DFT results

formula & space group & case & method & remark & highest spin moment of any atom [μ_B] \\
\hline
TiMnRhGe & - & (110) slab, slab thickness of about 13 Å & GAM & doubtful & 3.348 \\
CaTiF$_{5}$ & C2/c, #15 & - & r2SCAN+rVV10 & - & 0.753 \\